Simulation summary

Within HSEsol, the (010) surface of Ag2Cu2TeO6 in C2/m (13.2 Å film) (remark: not the ground state) is found to have a maximum spin magnetic moment on a single atom of 0.741 Bohr magnetons.